DFT results

r²SCAN+rVV10 predicts that the 119Sn Mössbauer effect in In2CrSnBr6 in P-1, triclinic has a Sn Mössbauer isomer shift with respect to CaSnO3 or SnO2 of 3.84 mm/s, a quadrupole splitting ΔE_Q of Sn of 0.91 mm/s, an EFG V_zz (Sn) of -9.92 ×10²¹ V/m² and an EFG asymmetry parameter η at the Sn site of 0.83.

r²SCAN gives the 119Sn Mössbauer effect in CaPdAgSn in F-43m, cubic a Sn Mössbauer isomer shift with respect to CaSnO3 or SnO2 of 1.76 mm/s and a quadrupole splitting ΔE_Q of Sn of 0.00 mm/s.

r²SCAN predicts that the 119Sn Mössbauer effect in BaAu2Ga2Sn in P-3m1, trigonal has a Sn Mössbauer isomer shift with respect to CaSnO3 or SnO2 of 2.28 mm/s, a quadrupole splitting ΔE_Q of Sn of 0.22 mm/s, an EFG V_zz (Sn) of -2.70 ×10²¹ V/m² and an EFG asymmetry parameter η at the Sn site of 0.00.

r²SCAN gives the 119Sn Mössbauer effect in Fe2TaSn in Fm-3m, cubic a Sn Mössbauer isomer shift with respect to CaSnO3 or SnO2 of 1.12 mm/s, a quadrupole splitting ΔE_Q of Sn of 0.09 mm/s, an EFG V_zz (Sn) of -1.14 ×10²¹ V/m² and an EFG asymmetry parameter η at the Sn site of 0.00.